DFT results

Compound, Space group, Functional, Remark, Net magnetic moment [μB per atom]
SrLa2O4, "Cmce, #64", HSE, -, 0.0
Zr2Ir, I4/mcm, r²SCAN, -, 0.0
SbTe, "P-3m1, #164", optB86b-vdW, -, 0.0
La5Se4I, R-3m, r²SCAN, -, 0.0
Cs4Au7Sn2, "R-3m, #166", r²SCAN, -, 0.0
Mn3Pt34O40, I4/mmm, r2SCAN+U, the magnetic order is undecided, 0.1
CaCd2, "Imma, #74", r²SCAN, -, 0.0
Sc3AlB4, "P-6m2, #187", r²SCAN, -, 0.0